Simulation summary

compound, case, theory, remark, result
α-cristobalite SiO2(101) at a hydroxyl coverage of 4.9 nm⁻² (one OH per silanol Si), "reaction O-H* + TiI4 → O-TiI3* + HI (first ligand exchange), 1.63 nm² supercell", transition-state theory on HSE06-D3(BJ)//r2SCAN+rVV10 with a ωB97M-V cluster correction, r2SCAN+rVV10 missed its lab check on barriers, log10 of the barrier-crossing rate in s⁻¹ per vacant site from the gas phase at 100 °C and 1 Torr 2.5; log10 of the barrier-crossing rate in s⁻¹ per vacant site from the gas phase at 200 °C and 1 Torr 1.8; log10 of the barrier-crossing rate in s⁻¹ per vacant site from the gas phase at 300 °C and 1 Torr 1.3; log10 of the barrier-crossing rate in s⁻¹ per vacant site from the gas phase at 400 °C and 1 Torr 1.0; log10(k/s⁻¹) from the adsorbed state at 100 °C 3.3; log10(k/s⁻¹) from the adsorbed state at 200 °C 5.2
(2×1)-reconstructed Si(100) surface with each dimer atom capped by a single F, "etch step (*O)(*Si)(*SiF)SiF + HF(g) → (*Si)(*SiF)SiF2···*OH (HF adding across the Si-O back bond; O inserted in one of its back bonds), 1.18 nm² surface cell", transition-state theory on RPBE//r2SCAN+rVV10, r2SCAN+rVV10 missed its lab check on barriers, log₁₀ of the barrier-crossing rate (s⁻¹ per free site) from the gas phase at 25 °C and 1 Torr -15.8; log₁₀ of the barrier-crossing rate (s⁻¹ per free site) from the gas phase at 250 °C and 1 Torr -7.9; log₁₀ of the barrier-crossing rate (s⁻¹ per free site) from the gas phase at 600 °C and 1 Torr -3.6
"Si0.5Ge0.5(100)-(2×1), with one F on each dimer atom", "etch step (*GeF)(*Si)2SiF + HF(g) → (*Si)2SiF2 + *GeHF (HF breaking the Si-Ge dimer bond), at the Si that starts bonded to F at 1.60, Si at 2.35, Si at 2.36 and Ge at 2.47 Å, whose 2.47 Å bond breaks, 1.22 nm² cell", transition-state theory on r2SCAN+rVV10, this method missed its lab check on barriers; one random arrangement of the alloy, log₁₀ of the barrier-crossing rate (s⁻¹ per free site) from the gas phase at 25 °C and 1 Torr -10.5; log₁₀ of the barrier-crossing rate (s⁻¹ per free site) from the gas phase at 250 °C and 1 Torr -4.7; log₁₀ of the barrier-crossing rate (s⁻¹ per free site) from the gas phase at 600 °C and 1 Torr -1.6; log10(k/s⁻¹) for barrier crossing from the adsorbed state at 25 °C -8.3; log10(k/s⁻¹) for barrier crossing from the adsorbed state at 250 °C 0.8; log10(k/s⁻¹) for barrier crossing from the adsorbed state at 600 °C 5.6
(0001) surface of β-Si3N4 covered by 6.0 NH2 and 6.0 NH per nm², "reaction N-AlMe(OiPr)* + NH3 → N-Al(NH2)(OiPr)* + CH4 (co-reactant's ligand exchange; following N-H* + AlMe2(OiPr) → N-AlMe(OiPr)* + CH4; the grafted Al is bonded to one N and two NH2 of the surface), 1.50 nm² surface cell", transition-state theory on r2SCAN+rVV10, this method missed its lab check on barriers; a lower path may exist, "log10 r (r in s⁻¹ per free site), from the gas phase at 1 Torr and 100 °C -6.4; log10 r (r in s⁻¹ per free site), from the gas phase at 1 Torr and 200 °C -4.4; log10 r (r in s⁻¹ per free site), from the gas phase at 1 Torr and 300 °C -3.0; log10 r (r in s⁻¹ per free site), from the gas phase at 1 Torr and 400 °C -2.0; log10(k/s⁻¹) from the adsorbed state at 100 °C -1.0; log10(k/s⁻¹) from the adsorbed state at 200 °C 1.9"